the reaction Ir(CH2CHCHCH2)(Cp)* → Ir(CH2CHCHCH)(Cp)* + H* on Ir(100) was studied in r2SCAN+rVV10//rev-vdW-DF2 (remark: this method puts whole depositions too far uphill), where its energy of reaction with all species adsorbed separately equals -4.10 eV.

H2 dissociation (H2* → 2 H*) on Rh(211) with 2.2 preadsorbed Cp ligands per nm² (1.78 nm² surface supercell) was studied in optB88-vdW//rev-vdW-DF2 (remark: not checked against measurements; the layer rearranges into a higher form than its reference, and a lower one may exist; it may split as it lands), where its energy of reaction with all species adsorbed separately equals -0.71 eV.

Within rev-vdW-DF2, O* + NH2* → OH* + NH* on Al-terminated NiAl(100) (remark: not checked against measurements) is found to have an energy of reaction with all species adsorbed separately of 0.78 eV.

Within rev-vdW-DF2, SiH4* dissociation into SiH3* + H* on the Mo(110) surface at an acac coverage of 2.3 nm⁻² (1.75 nm² cell, acac: acetylacetonate) (remark: not checked against measurements; an adsorbed state may be short-lived; it may split as it lands; the layer has a lower arrangement that the search missed) is found to have an energy of reaction with all species adsorbed separately of -0.32 eV.

the decomposition of SiH4* to SiH3* + H* over silicon-terminated tetragonal MoSi2(112) with preadsorbed chlorine (4.8 atoms/nm²) (1.24 nm² surface supercell) was studied in rev-vdW-DF2 (remark: not checked against measurements; the surface itself rearranges; the layer rearranges into a higher form than its reference, and a lower one may exist), where its energy of reaction with all species adsorbed separately equals -0.31 eV.